According to r²SCAN, double perovskite Ba2MgReO6 has an optical dielectric constant (real part, 633 nm) of 4.5 and an imaginary relative permittivity (2nk) at 633 nm of 0.03. According to r²SCAN, orthorhombic Sc2PtGa3 (Pmm2) has an optical dielectric constant (real part, 633 nm) of -0.51 and an imaginary relative permittivity (2nk) at 633 nm of 18. At the r²SCAN level, tetragonal Hf2Zr (I4/mmm) shows an optical dielectric constant (real part, 633 nm) of -6.1 and an imaginary relative permittivity (2nk) at 633 nm of 15. According to r²SCAN, tetragonal BaCoAl4Si2 (P4/mmm) has an optical dielectric constant (real part, 633 nm) of 8.6 and an imaginary relative permittivity (2nk) at 633 nm of 22. At the r²SCAN level, orthorhombic Zr4InN2 (Cmcm) shows an optical dielectric constant (real part, 633 nm) of 0.34 and an imaginary relative permittivity (2nk) at 633 nm of 17. At the r²SCAN level, tetragonal La2Pt4Al3Ge (P-4m2) shows an optical dielectric constant (real part, 633 nm) of -5.5 and an imaginary relative permittivity (2nk) at 633 nm of 13. At the r²SCAN level, trigonal MgGa2Ge2 (P-3m1) shows an optical dielectric constant (real part, 633 nm) of 24 and an imaginary relative permittivity (2nk) at 633 nm of 25. According to r²SCAN, tetragonal CoNi9Ga2 (P4/mmm) has an optical dielectric constant (real part, 633 nm) of -13 and an imaginary relative permittivity (2nk) at 633 nm of 24. At the r²SCAN level, tetragonal AgAu5Ge (P4/mmm) shows an optical dielectric constant (real part, 633 nm) of -16 and an imaginary relative permittivity (2nk) at 633 nm of 12. At the r²SCAN level, hexagonal PdCd2Ga (P63/mmc) shows an optical dielectric constant (real part, 633 nm) of -4.3 and an imaginary relative permittivity (2nk) at 633 nm of 30. At the r²SCAN level, orthorhombic Ni5GaAs2 (Immm) shows an optical dielectric constant (real part, 633 nm) of -7.6 and an imaginary relative permittivity (2nk) at 633 nm of 16. At the r²SCAN level, AlGe (Cm) shows an optical dielectric constant (real part, 633 nm) of 11 and an imaginary relative permittivity (2nk) at 633 nm of 11. At the r²SCAN level, Ta8Rh (I4/mmm) shows an optical dielectric constant (real part, 633 nm) of -8.4 and an imaginary relative permittivity (2nk) at 633 nm of 23. At the r²SCAN level, monoclinic Sr2MgAu2 (C2/m) shows an optical dielectric constant (real part, 633 nm) of -11 and an imaginary relative permittivity (2nk) at 633 nm of 10. According to r²SCAN, cubic MoCr (Pm-3m) has an optical dielectric constant (real part, 633 nm) of 4.8 and an imaginary relative permittivity (2nk) at 633 nm of 36. At the r²SCAN level, HfGeS (P4/nmm) shows an optical dielectric constant (real part, 633 nm) of 12 and an imaginary relative permittivity (2nk) at 633 nm of 12. According to r2SCAN+rVV10, Co2Se (Cmcm) has an optical dielectric constant (real part, 633 nm) of -2.4 and an imaginary relative permittivity (2nk) at 633 nm of 20. At the r²SCAN level, HfZrNbAu (P4mm) shows an optical dielectric constant (real part, 633 nm) of -5.2 and an imaginary relative permittivity (2nk) at 633 nm of 19. At the r²SCAN level, L10 NiCu (P4/mmm) shows an optical dielectric constant (real part, 633 nm) of -7.1 and an imaginary relative permittivity (2nk) at 633 nm of 17. At the r²SCAN level, TiAgIn2 (P4/mmm) shows an optical dielectric constant (real part, 633 nm) of 9.7 and an imaginary relative permittivity (2nk) at 633 nm of 24. According to r²SCAN, cubic Ir4InSb12 (Im-3) has an optical dielectric constant (real part, 633 nm) of 26 and an imaginary relative permittivity (2nk) at 633 nm of 17. According to r²SCAN, tetragonal Nb3Mo2Au (P4/mmm) has an optical dielectric constant (real part, 633 nm) of -6.1 and an imaginary relative permittivity (2nk) at 633 nm of 34. According to r²SCAN, Hf4Ni2AsP (Pm) has an optical dielectric constant (real part, 633 nm) of 2.9 and an imaginary relative permittivity (2nk) at 633 nm of 15. At the r²SCAN level, monoclinic Ti6Ir2N (C2/m) shows an optical dielectric constant (real part, 633 nm) of 3.8 and an imaginary relative permittivity (2nk) at 633 nm of 20.